compound & space group & system & functional & result & experiment \\
\hline
HoGa2 & P6/mmm & (11-22) surface & r²SCAN & work function φ 4.09 eV & - \\
Ba3MnO4(PO4) & R3m & - & HSE & E_form -2.61 eV/atom & - \\
BaSbF5 & P4/nmm & - & r²SCAN+rVV10 & E_form -3.29 eV/atom & - \\
SnGeS2 & Pmc21 & - & r²SCANh & calculated minimum direct band gap 2.02 eV; calculated Eg (with SOC) 1.61 eV; density ρ 4.48 g/cc; formation energy with respect to competing phases 47 meV/atom & - \\
Hf8O15 & P1 & - & r²SCAN & K0 170 GPa & - \\
BeInAsTe & R3m & temperature: 300, mass of: Be, mass: 65.4 & Boltzmann equation in r²SCAN+rVV10, with Be's mass set to 65.4 & relative coherence contribution to the lattice thermal conductivity at room temperature (BTE, r2SCAN, one element's mass changed) 0.45 %; four-phonon contribution to the total scattering rate of heat-carrying phonons at room temperature with one element's mass modified (BTE, r2SCAN) 10.7 %; phonon mean free path at 50% cumulative lattice thermal conductivity at room temperature (BTE, r2SCAN, one element's mass changed) 93.2 nm; a-axis lattice thermal conductivity κ_lat at room temperature with mass substitution on one element (r2SCAN, phonon BTE) 12.00 W/(m K); r2SCAN lattice thermal conductivity κ_lat in the b direction at room temperature from the Boltzmann transport equation with one element's mass altered 12.00 W/(m K); r²SCAN Boltzmann transport lattice thermal conductivity κ_lat along c at room temperature with an artificial mass for one element 10.40 W/(m K) & - \\
Al15Si4 & I-43d & start: r²SCAN & G0W0 from r²SCAN & excited-electron lifetime at 2 eV from one-shot GW 11.7 fs; G0W0 electron inelastic scattering length at 2 eV 7.7 nm; hot-hole lifetime at 2 eV (G0W0) 10.9 fs; G0W0 hole inelastic mean free path at 2 eV 7.7 nm; G0W0 electron inelastic scattering length at 5 eV 1.4 nm & - \\
Ni4B9N9Br8 & P3m1 & (11-20) surface & r²SCAN+rVV10 & E_surf 1.70 J/m² & - \\
Cu3Cd6In3Sn2S14 & P1 & - & HSE & calculated minimum direct band gap 1.66 eV & - \\
Cs4Cu10Au5 & P4/n & - & r²SCAN & E_form -0.01 eV/atom & - \\
Pb2Se5 & P21212 & - & r²SCAN+rVV10 & net magnetic moment μ 0.00 μB per atom & - \\
monazite-type yttrium phosphate(011) surface & - & - & r²SCAN & E_surf 0.62 J/m² & - \\
Na2NiSi11 & P42/mmc & - & HSE & density ρ 2.59 g/cc; formation energy with respect to competing phases 61 meV/atom & - \\
Ba3PdSc2O7 & P4/mmm & - & r²SCAN & K0 115 GPa & - \\
Ti2Nb3W5Si8N22 & P-6m2 & - & r²SCAN & formation energy with respect to competing phases 28 meV/atom; cohesion energy 6.45 eV/atom; D(EF) 0.13 per eV per atom & - \\
Zr2Co2SnTe & P-4m2 & - & r²SCAN+rVV10 & density ρ 8.18 g/cc; formation energy with respect to competing phases -28 meV/atom; cohesion energy 5.32 eV/atom & - \\
Rh6VO4(PO4)5 & Amm2 & - & r²SCAN & K0 133 GPa & - \\
brucite magnesium hydroxide(0001) surface & P-3m1 & - & r²SCAN+rVV10 & ionisation energy 4.73 eV & - \\
Sr2PbTiO6 & P21/c & - & HSE & calculated E_gap 3.22 eV & - \\
TaPo2Te3(010) surface & Cmcm & - & r²SCAN+rVV10 & E_surf 0.16 J/m² & - \\
NaBa4Be2Zr2B6O18ICl2 & P42nm & - & r²SCAN, for one domain at 0 K & abs(d33) 22.4 pC/N & - \\
WSi12As6 & R-3 & - & r²SCAN & calculated E_gap 0.00 eV & - \\
C15 MgCu2 & - & - & r²SCAN & modulus of elasticity in shear 33 GPa; E 89 GPa & shear modulus 36 GPa (Voigt average from measured stiffnesses) \\
Mn3Au4O8 & P41212 & - & r²SCAN+U & E_form -1.02 eV/atom & - \\
FeOsAs4 & P2/m & - & HSE & calculated E_gap 1.26 eV & - \\
Lu3SiSe2(150) surface & Immm & - & r²SCAN & E_surf 0.78 J/m² & - \\
AlHF2 & Cc & - & r²SCAN & net magnetic moment μ 0.00 μB per atom & - \\
Sc6ZrN7 & I4/mmm & - & phonons alone in r²SCAN, at 300 K & electron λ_mfp (300 K, r2SCAN) 17.4 nm & - \\
K2PtH4 & P4/mmm & carriers: electrons & full matrix elements in PBEsol, on HSE06's bands & full-matrix-element electron mobility 61 cm²/(V s) & - \\
ScTaO4 & I-4m2 & - & r²SCAN & r2SCAN electronic dielectric constant 4.36 & - \\
ZnGaON & Pmc21 & - & r²SCAN & density ρ 5.86 g/cc; formation energy with respect to competing phases 76 meV/atom; cohesion energy 4.06 eV/atom & - \\
La3Rh9SiB5 & P-62m & - & r²SCAN & lowest principal value of ρe-ph at room temperature from the r2SCAN functional 14.03 μΩ cm; resistivity ratio of the least conductive to the most conductive direction at the r2SCAN level 5.25; phonon-limited resistivity at 77 K from the Ziman formula (r2SCAN) 5.60 μΩ cm; r2SCAN phonon-limited TCR at room temperature 0.367 % per K; Drude mean free time of electrons at room temperature from the r2SCAN functional 7.0 fs; r2SCAN plasma frequency 4.79 eV & - \\